1. monoclinic cerium zirconium oxide Ce$_{2}$ZrO$_{6}$ [C2/c]: r2SCAN meta-GGA B$_{0}$ 139 GPa
2. tetragonal Al$_{6}$Au$_{2}$Ag$_{2}$Cu$_{6}$Ni$_{3}$ [I4/mmm]: r2SCAN meta-GGA B$_{0}$ 149 GPa